Simulation summary

With HSE06 hybrid DFT, we obtain for the (112̄0) surface plane of Hf1 N1 Sc1 [P3m1] (d_slab = 4.8 Å) (remark: doubtful: it includes the strain energy of another functional's geometry) a surface energy per unit area of 2.0 J m-2.